Computed values

Calculations on the band of the antisymmetric C-H stretch of CH3 bonded to N (the lower in wavenumber of 2 such; one mode per cell) at the reacting site after the step O-H* + SiMe2(NMe2)2 → O-SiMe2(NMe2)* + HNMe2 on hydroxylated monoclinic HfO2(-111), with 2.3 terminal OH and 2.3 bridging OH per nm² (1.3 nm² cell) with r2SCAN+rVV10 (remark: such values missed their lab check in r2SCAN+rVV10; the product may have lower forms) yield a harmonic wavenumber of 3047 cm-1, an anharmonic wavenumber (Morse estimate) of 2922 cm-1 and a harmonic wavenumber with D in place of H of 2257 cm-1.
Calculations on a freestanding (111)-oriented ZrO2 thin film 8 cation layers thick, cut from the ferroelectric orthorhombic Pca2_1 phase (c as polar axis, F⁻ bound to the positive polar surface and F on O sites of the negative one, areal density 1 per 46 Å² each) with r2SCAN+rVV10 (remark: not checked against measurements) yield a mean bond length of O bound to 4 cations (at the polarization's positive face) of 2.20 Å and a mean Bader charge of O bound to 4 cations (at the polarization's positive face) of -1.35 e.